r²SCAN run on Ta2O5 (C2/m) finished: cohesive energy with SOC = 7.25 eV/atom; vs experiment: Ta2O5 (rhombic): cohesive energy = 7.1745 eV per atom (0 K)
r²SCAN run on ordered Hf0.5Zr0.5O2 (P4/nbm) finished: cohesive energy with SOC = 7.55 eV/atom